Simulation summary

Sc₂S₃ (space group P6₃/m); r2SCAN; cell volume per atom 24.3 Å3/atom
Ga₄SiS₄ (space group I4̄), wavelength: 248; HSE06; index of refraction at λ = 248 nm (HSE06) 2.95; birefringence Δn (λ = 248 nm, HSE06 bands) 0.101